{"compound": "pristine Ru(0001) against hydroxylated m-ZrO₂(-111) carrying 4.5 μ-OH per nm²", "system": "initial uptake of bis(ethylcyclopentadienyl)ruthenium after the inhibitor aniline (100 Pa; a full layer wherever it stays), precursor at 10 Pa", "method": "transition-state theory on r²SCAN+rVV10 (no better than guessing on published processes)", "remark": "this method missed its lab check on sticking probabilities; first steps on ideal surfaces, not a film's selectivity; this approach missed its lab check on selectivity; uptake on Ru(0001) may be too high", "log10 of the Ru(0001)/ZrO₂ uptake rate ratio at 150 °C": 18.5}